Simulation summary

DD-r2SCANH with spin-orbit coupling gives Al2Sr2C2O (R-3m) a DD-r2SCANH minimum direct gap minus fundamental gap of 0.78 eV.
r2SCAN meta-GGA gives TaBiO5 (Cc) a net spin moment of 0.00 Bohr magnetons per atom.
r2SCAN meta-GGA gives lead pyrotantalate (C2) a K0 of 102 GPa.
r2SCAN meta-GGA predicts that InMgCuBaSe4 (I-4) has a net spin moment of 0.00 Bohr magnetons per atom.
r2SCAN+rVV10 predicts that a (031)-oriented surface of IrGd3 (Pnma) has a specific surface energy of 1.13 J/m2.
Measurements on MnO2 (pyrolusite, P42/mnm) find a bulk modulus of 260 GPa (isothermal). r2SCAN+U gives 1T-manganese dioxide (P-3m1) a K0 of 59 GPa.
r2SCAN+rVV10 predicts that a (11-26)-oriented surface of Be4ON2 (R3m) has a specific surface energy of 2.28 J/m2.
r2SCAN meta-GGA gives a (100)-oriented surface of PtBaSi3 (I4mm) a WF of 3.55 eV.